Computed values

Q: What does LAK on r²SCAN geometries give for a Zn atom (neighbours O at 1.78, 1.79 and 2.34 Å; nearest metal In at 2.96 Å; 2.69 Å from the defect) at an O vacancy (charge +1; the missing O was bonded to 2 In and 1 Zn; nearest metals In at 2.0 Å, In at 2.5 Å, Zn at 2.7 Å, Ga at 3.3 Å and In at 3.6 Å) in low-density non-crystalline InGaZnO₄ (mass density 4.75 g/cm³) (remark: not checked against measurements; a learned potential made the glass; the isotropic part lacks core polarization; this form is never the stable one in HSE06)?
A: The zinc-67 isotropic hyperfine constant is -41.9 MHz, the principal ⁶⁷Zn hyperfine coupling constant of smallest magnitude is -36.1 MHz, the zinc-67 principal hyperfine parameter A of intermediate magnitude is -40.0 MHz and the largest-magnitude principal value of the ⁶⁷Zn hyperfine tensor is -49.6 MHz.

Task: estimate the LAK on r²SCAN geometries result for a Zn atom (neighbours O at 1.89, 1.94 and 1.99 Å; H at 1.68 Å; nearest metal Ga at 3.16 Å; 1.68 Å from the defect) at an O vacancy holding one H (charge 0; as H on metal; the missing O was bonded to 2 Ga and 1 Zn; nearest metals Ga at 1.6 Å, Ga at 1.9 Å, Zn at 2.2 Å, Ga at 3.2 Å and Ga at 3.3 Å) in amorphous In-Ga-Zn oxide (In:Ga:Zn = 1:3:2) (remark: not checked against measurements; a learned potential made the glass; the isotropic part lacks core polarization; this form is never the stable one in HSE06).
Answer: zinc-67 isotropic hyperfine constant 71.4 MHz, principal ⁶⁷Zn hyperfine coupling constant of smallest magnitude 64.4 MHz, zinc-67 principal hyperfine parameter A of intermediate magnitude 66.2 MHz and largest-magnitude principal value of the ⁶⁷Zn hyperfine tensor 83.7 MHz